α-cristobalite SiO2(101) with 4.9 single silanols per nm², band of the C-O stretch of CO bonded to Ru (the lower in wavenumber of 2 such; one mode per cell) at the reacting site after the step Ru(chd)(CO)3 → Ru(chd)(CO)2* + CO (chd = 1,3-cyclohexadiene), 1.6 nm² cell by rev-vdW-DF2 (remark: the product may have lower forms) => d_avg of the bonds involved in the stretching mode 1.173 Å